BLYP run on intermetallic Ir5Co [C2/m], 120° magnetic spiral (remark: doubtful) finished: energy relative to the parallel start = 52.43 meV per Co atom
r²SCAN run on intermetallic CoPd2 [Immm], moments aligned ↑↑↓↓ (remark: doubtful) finished: energy relative to the parallel start = 68.83 meV per Co atom